fluorotribromomethane (Pnma, no. 62); r2SCAN+D3(BJ)+SOC; ΔE_f: -0.50 eV/atom
CdAl4Sb4O (R3m, no. 160); GGA-PBEsol; ΔE_f: -0.33 eV/atom
PdPtAuZn (I4/mmm, no. 139); HSE06 hybrid DFT; ΔE_f: -0.44 eV/atom
Ga2AlB2As5 (P1, no. 1); r2SCAN meta-GGA; ΔE_f: -0.21 eV/atom